1. hexagonal AgLa₃GeTe₇ [P6₃]: r²SCAN+rVV10 cv at 298 K 0.196 J g⁻¹ K⁻¹
2. rhombohedral TiMn₃Se₆ [R3]: r2SCAN meta-GGA mean Mn on-site force constant 91 N/m, mean Ti on-site force constant 81 N/m, mean Se on-site force constant 88 N/m
3. cubic RhMnSb [F4̄3m]: DFT (PBEsol) minority-spin electron-phonon coupling constant λ 0.20, transport e-ph coupling strength of minority-spin electrons 0.20
4. trigonal In₃Ni₂ [P3̄m1]: r2SCAN meta-GGA axial thermal expansivity (1/a)(da/dT) at 300 K 16.2 ppm/K, coefficient of linear thermal expansion (CLTE) parallel to b at 300 K 16.2 ppm/K, linear thermal expansion coefficient along the c axis at 300 K 10.7 ppm/K